Compound & Space group & Functional & Result \\
\hline
Bi$_{5}$PtSr$_{8}$ & I-4, no. 82 & r2SCAN+rVV10 & 4d-projected local density of states at the Fermi level per eV per strontium atom 0.25; 5d-projected local density of states at the Fermi level per eV per platinum atom 0.13; 6s-projected local density of states at the Fermi level per eV per bismuth atom 0.005; 6p-projected local density of states at the Fermi level per eV per bismuth atom 1.16 \\
Ba3RhAu & P21/m & DFT-r2SCAN & 5d-projected local density of states at the Fermi level per eV per barium atom 0.81; 4d-projected local density of states at the Fermi level per eV per rhodium atom 0.80; 5d-projected local density of states at the Fermi level per eV per gold atom 0.041 \\
LaCa$_{2}$GeN & P4/mmm, no. 123 & DFT-r2SCAN & 3d-projected local density of states at the Fermi level per eV per calcium atom 0.009; 5d-projected local density of states at the Fermi level per eV per lanthanum atom 0.028; 4f-projected local density of states at the Fermi level per eV per lanthanum atom 0.007; 4s-projected local density of states at the Fermi level per eV per germanium atom 0.00; 4p-projected local density of states at the Fermi level per eV per germanium atom 0.050; 2p-projected local density of states at the Fermi level per eV per nitrogen atom 0.001 \\
InZn$_{11}$Pd & C2/m, no. 12 & DFT-r2SCAN & 4d-projected local density of states at the Fermi level per eV per palladium atom 0.16; 3d-projected local density of states at the Fermi level per eV per zinc atom 0.007; 5s-projected local density of states at the Fermi level per eV per indium atom 0.19; 5p-projected local density of states at the Fermi level per eV per indium atom 0.25 \\
CrFePd6 & P4/mmm & DFT-r2SCAN & 3d-projected local density of states at the Fermi level per eV per chromium atom 1.41; 3d-projected local density of states at the Fermi level per eV per iron atom 0.71; 4d-projected local density of states at the Fermi level per eV per palladium atom 0.75 \\
Ag$_{7}$Pd$_{5}$Sr & Imm2, no. 44 & DFT-r2SCAN & 4d-projected local density of states at the Fermi level per eV per strontium atom 0.19; 4d-projected local density of states at the Fermi level per eV per palladium atom 0.41; 4d-projected local density of states at the Fermi level per eV per silver atom 0.043 \\
IrRe & P-6m2, no. 187 & DFT-r2SCAN & 5d-projected local density of states at the Fermi level per eV per rhenium atom 0.65; 5d-projected local density of states at the Fermi level per eV per iridium atom 0.52 \\
Ag$_{4}$Ca$_{3}$Si$_{4}$ & Immm, no. 71 & DFT-r2SCAN & 3d-projected local density of states at the Fermi level per eV per calcium atom 0.33; 4d-projected local density of states at the Fermi level per eV per silver atom 0.098; 3p-projected local density of states at the Fermi level per eV per silicon atom 0.63 \\
ZrSc$_{3}$ & P-6m2, no. 187 & DFT-r2SCAN & 3d-projected local density of states at the Fermi level per eV per scandium atom 0.68; 4d-projected local density of states at the Fermi level per eV per zirconium atom 1.07 \\
Ba2Au4BiSb3 & P-4m2 & r2SCAN+rVV10 & 5d-projected local density of states at the Fermi level per eV per barium atom 0.28; 5d-projected local density of states at the Fermi level per eV per gold atom 0.15; 6s-projected local density of states at the Fermi level per eV per bismuth atom 0.035; 6p-projected local density of states at the Fermi level per eV per bismuth atom 0.63; 5s-projected local density of states at the Fermi level per eV per antimony atom 0.031; 5p-projected local density of states at the Fermi level per eV per antimony atom 0.57 \\
Ag$_{3}$Fr$_{4}$F$_{10}$ & I4/mmm, no. 139 & DFT-r2SCAN & 4d-projected local density of states at the Fermi level per eV per silver atom 0.67; 2p-projected local density of states at the Fermi level per eV per fluorine atom 0.16 \\
Al$_{2}$Eu$_{3}$As$_{4}$ & C2/c, no. 15 & r2SCAN+rVV10 & 5d-projected local density of states at the Fermi level per eV per europium atom 0.038; 4f-projected local density of states at the Fermi level per eV per europium atom 0.083; 3p-projected local density of states at the Fermi level per eV per aluminum atom 0.007; 4s-projected local density of states at the Fermi level per eV per arsenic atom 0.001; 4p-projected local density of states at the Fermi level per eV per arsenic atom 0.010 \\
PaH2Te & Pmmn & DFT-r2SCAN & 6d-projected local density of states at the Fermi level per eV per protactinium atom 0.041; 5f-projected local density of states at the Fermi level per eV per protactinium atom 0.30; 1s-projected local density of states at the Fermi level per eV per hydrogen atom 0.00; 5s-projected local density of states at the Fermi level per eV per tellurium atom 0.00; 5p-projected local density of states at the Fermi level per eV per tellurium atom 0.006 \\
Ga$_{2}$NiHf & I4mm, no. 107 & DFT-r2SCAN & 5d-projected local density of states at the Fermi level per eV per hafnium atom 0.63; 3d-projected local density of states at the Fermi level per eV per nickel atom 0.33; 4s-projected local density of states at the Fermi level per eV per gallium atom 0.022; 4p-projected local density of states at the Fermi level per eV per gallium atom 0.13 \\
HfPu$_{2}$K$_{3}$Se$_{6}$ & C2/m, no. 12 & r2SCAN+rVV10 & 6d-projected local density of states at the Fermi level per eV per plutonium atom 0.25; 5f-projected local density of states at the Fermi level per eV per plutonium atom 2.63; 5d-projected local density of states at the Fermi level per eV per hafnium atom 0.75; 4p-projected local density of states at the Fermi level per eV per selenium atom 0.038 \\
Ga$_{3}$Ni$_{4}$Y$_{2}$ & Cmce, no. 64 & DFT-r2SCAN & 4d-projected local density of states at the Fermi level per eV per yttrium atom 0.56; 3d-projected local density of states at the Fermi level per eV per nickel atom 0.51; 4s-projected local density of states at the Fermi level per eV per gallium atom 0.043; 4p-projected local density of states at the Fermi level per eV per gallium atom 0.38 \\
AlAgCa$_{2}$ & P4/mmm, no. 123 & DFT-r2SCAN & 3d-projected local density of states at the Fermi level per eV per calcium atom 0.48; 4d-projected local density of states at the Fermi level per eV per silver atom 0.054; 3p-projected local density of states at the Fermi level per eV per aluminum atom 0.92 \\
Ta$_{3}$SnSe$_{6}$ & P6$_{3}$/mcm, no. 193 & DFT-r2SCAN & 5s-projected local density of states at the Fermi level per eV per tin atom 0.011; 5p-projected local density of states at the Fermi level per eV per tin atom 0.13; 5d-projected local density of states at the Fermi level per eV per tantalum atom 0.76; 4p-projected local density of states at the Fermi level per eV per selenium atom 0.072 \\
RuCoP$_{4}$ & P2/m, no. 10 & DFT-r2SCAN & 3d-projected local density of states at the Fermi level per eV per cobalt atom 0.41; 4d-projected local density of states at the Fermi level per eV per ruthenium atom 0.13; 3p-projected local density of states at the Fermi level per eV per phosphorus atom 0.097 \\
PdRh$_{9}$Nb$_{2}$ & P4/mmm, no. 123 & DFT-r2SCAN & 4d-projected local density of states at the Fermi level per eV per niobium atom 0.42; 4d-projected local density of states at the Fermi level per eV per rhodium atom 0.76; 4d-projected local density of states at the Fermi level per eV per palladium atom 0.73 \\
Y4CS3 & Cmmm & DFT-r2SCAN & 4d-projected local density of states at the Fermi level per eV per yttrium atom 0.44; 2p-projected local density of states at the Fermi level per eV per carbon atom 0.076; 3p-projected local density of states at the Fermi level per eV per sulfur atom 0.058 \\
PtIrRhMn & Pmmm, no. 47 & DFT-r2SCAN & 3d-projected local density of states at the Fermi level per eV per manganese atom 0.32; 4d-projected local density of states at the Fermi level per eV per rhodium atom 0.73; 5d-projected local density of states at the Fermi level per eV per iridium atom 0.85; 5d-projected local density of states at the Fermi level per eV per platinum atom 0.40 \\
ZrNi$_{2}$Sr$_{2}$S$_{5}$ & C2/m, no. 12 & DFT-r2SCAN & 4d-projected local density of states at the Fermi level per eV per strontium atom 0.046; 3d-projected local density of states at the Fermi level per eV per nickel atom 0.95; 4d-projected local density of states at the Fermi level per eV per zirconium atom 0.47; 3p-projected local density of states at the Fermi level per eV per sulfur atom 0.17 \\
AlNb & P2$_{1}$/m, no. 11 & DFT-r2SCAN & 4d-projected local density of states at the Fermi level per eV per niobium atom 0.75; 3p-projected local density of states at the Fermi level per eV per aluminum atom 0.17 \\